DFT results

| compound | space group | functional | interband contribution to ε_2 at 0.5 eV | interband contribution to ε_2 at 0.75 eV | interband contribution to ε_2 at 1 eV | interband contribution to ε_2 at 1.25 eV | interband contribution to ε_2 at 1.5 eV | interband contribution to ε_2 at 2 eV |
|---|---|---|---|---|---|---|---|---|
| tetragonal PuRh2Si2 | No. 139 | DFT (r2SCAN) | 33 | 49 | 40 | 40 | 34 | 18 |